crystal, space group, case, method, remark, result
Al4In2N3Sb3, P3m1, -, rVV10, -, average DOS within approximately ±0.4 eV of the Fermi level 0.280 states/eV per atom
Cu5In3O4, C2/m, at 5 GPa, RPBE+D3, -, average DOS within approximately ±0.4 eV of the Fermi level 0.146 states/eV per atom
N6Nb5Ta, P-62m, -1.6% biaxial strain in the (0001) plane, DFT-PBEsol, -, average DOS within approximately ±0.4 eV of the Fermi level 0.184 states/eV per atom; E(ε) − E(0) 13.38 meV/atom; ⟨σ∥⟩ (tension positive) -12.85 GPa
HfLi7O6, R3, -, DFT-PBE, -, average DOS within approximately ±0.4 eV of the Fermi level 0.392 states/eV per atom
C2SiTa, P3m1, +1% biaxial strain in the (10-10) plane, RPBE, -, average DOS within approximately ±0.4 eV of the Fermi level 0.326 states/eV per atom
Cr3O8Si, Pmmm, -, DFT-PBE, -, average DOS within approximately ±0.4 eV of the Fermi level 0.312 states/eV per atom; DOS spin polarization near EF 99.41 %; largest on-site spin moment 1.761 μ_B
NiO, P4/nmm, -, DFT (LDA), -, average DOS within approximately ±0.4 eV of the Fermi level 0.907 states/eV per atom; max. Γ phonon freq. (computed cell) 637.1 cm⁻¹
NbP2Sc, Pmc2_1, -, DFT-PBEsol, -, average DOS within approximately ±0.4 eV of the Fermi level 0.541 states/eV per atom
FeNiO2, P3m1, -, DFT-PBE, doubtful, average DOS within approximately ±0.4 eV of the Fermi level 0.960 states/eV per atom
WSn3S8, R-3m, "-2.4% biaxial strain in the (0001) plane, other dimensions held", DFT-PBE, -, average DOS within approximately ±0.4 eV of the Fermi level 0.388 states/eV per atom
C14 Mn2Zr, P6_3/mmc, "+1.5% uniaxial strain along [11-20], other dimensions held", DFT-PBEsol, -, average DOS within approximately ±0.4 eV of the Fermi level 1.295 states/eV per atom; DOS spin polarization near EF 14.05 %; largest on-site spin moment 0.908 μ_B; E(ε) − E(0) 2.183 meV/atom; stress along the uniaxial loading direction (positive for tension) 3.558 GPa
La3Sn4, Cmcm, "-2.25% uniaxial strain along [010], other dimensions held", PBE+D3(BJ), -, average DOS within approximately ±0.4 eV of the Fermi level 0.503 states/eV per atom